Computed values

Compound & Space group & Theory & N(EF) [per eV per atom] \\
\hline
La5In4Ge & P4/mmm & r²SCAN & 0.49 \\
Co2Ni5Ir2 & P-1 & r²SCAN & 1.02 \\
Sr2Cu6GaAl & R-3m & r²SCAN & 0.44 \\
Hf2Ir5Si3 & Cmc21 & r²SCAN & 0.31 \\
LiIr5Be6 & Immm & r²SCAN & 0.30 \\
Zr2GaBi3 & P-4m2 & r²SCAN & 0.40 \\
BaC8 & Fddd & r²SCAN & 0.19 \\
TiAgAuZn & F-43m & r²SCAN & 0.46 \\
Ba2PtBi2 & C2/m & r2SCAN+rVV10 & 0.41 \\
Ba5NiAu & C2/c & r²SCAN & 0.58 \\
Nb2Ni5Te6 & P-1 & r²SCAN & 0.46 \\
Sc4PNS2 & P2/m & r²SCAN & 0.34 \\